Q: What does SevenNet-0 (machine-learned potential) give for a sheet of GeS (remark: doubtful: it relaxed to a cell whose proportions differ from the given one's by over 8%)?
A: The mean in-plane stiffness (2D Young's modulus) is 17.33 N/m.

Q: What does LAK give for RuTi (Pm-3m, #221) (using the VRu cell parameters)?
A: The calculated E_g is 0.0 eV.
Measurements on unstrained RuTi (B2, Pm-3m) find a band gap of 0 eV (a metal, no gap).